Compound  Symmetry  System  Functional  Remark  Result
ordered Hg0.25Cd0.5Zn0.25O  Pmn2_1  -  DFT-r2SCAN  -  formation energy -1.06 eV per atom
PbHg6As2S2F6  P3m1  -  DFT-r2SCAN  -  density 6.55 g/cm³; energy above competing phases 148 meV/atom; cohesive energy 2.40 eV/atom
(100) ordered Mg0.75Cd0.25O surface  Cmmm  -  DFT-r2SCAN  -  surface energy 0.90 J/m²
KNaCdTe2  Cmc2_1  -  r2SCAN+rVV10  -  volume 32.6 Å³ per atom
Mg4InPTe4  P2_1  carriers: holes  HSE06 with spin-orbit coupling where it matters, at 300 K  -  density-of-states mass of the holes in HSE06 0.99 mₑ
Mo6CuZn3N2  R32  -  DFT-r2SCAN  -  formation energy -0.20 eV per atom
(10-12) ScMo3N6 surface  P6_322  -  DFT-r2SCAN  -  work function 5.20 eV
LaCu3Ni4O12  Im-3  -  DFT-r2SCAN  -  formation energy -1.29 eV per atom
NaCdInI3Br  Pnma  -  DFT-r2SCAN  with spin-orbit coupling  energy above competing phases 31 meV/atom
Pd5Cu12As6  P31m  -  DFT-r2SCAN  -  shear modulus 23 GPa; Young's modulus 66 GPa
Zr11N12  R-3m  -  DFT-r2SCAN  -  shear modulus 115 GPa; Young's modulus 296 GPa
ordered Mg0.75Zn0.25Te  Pmn2_1  -  DFT-HSE06  -  magnetic moment 0.00 μB per atom
Hf5As4  P63/mcm  -  DFT-r2SCAN  -  shear modulus 62 GPa; Young's modulus 162 GPa
Sn2GeS3  Pmn2_1  -  r2SCAN+rVV10  -  volume 23.4 Å³ per atom
Ni12Ga4B  Im-3m  -  DFT-r2SCAN  -  magnetic moment 0.06 μB per atom
Ti3CuSi3  Cmcm  -  DFT-r2SCAN  -  magnetic moment 0.00 μB per atom